With HSE12s+SOC, we obtain for La₂Ru₂GaSi (P4mm, #99) an average volume per atom of 22 A^3/atom.
Calculations on SnSb₃ (R3̄m, #166) (+2% uniaxial deformation along [112̄0]) with HSEsol yield a density of states within about 0.2 eV of the Fermi energy of 0.265 states/eV per atom.
Calculations on Ba₂Sr₄N₃H₃ (C2/m, #12) with HSE03 (remark: doubtful) yield an orientationally averaged effective hole mass (harmonic average) of 1.691 m0.
With HISS, we obtain for Nb₃TiC₂Sn₂ (P3m1, #156) a density of states within about 0.2 eV of the Fermi energy of 0.320 states/eV per atom.
Calculations on carbon dioxide (CO₂) (Cmce, #64) (under 0.5 GPa) with r2SCAN+D4 yield a computed direct band gap of 7.866 eV.
With DFT-LDA, we obtain for InZnI₃ (C2/m, #12) a median energy of optical transitions of 4.664 eV.
With DFT (PBEsol), we obtain for InGa3Al2As2Sb4 (P1) (+2% uniaxial strain along [010]) a strain energy E_s of 2.725 meV per atom and a uniaxial tensile stress (negative in compression) of 1.624 GPa.
With PBEsol+U+SOC, we obtain for BeMnTe₂ (I4̄2d, #122) a magnetization M of 0.0 μB per atom.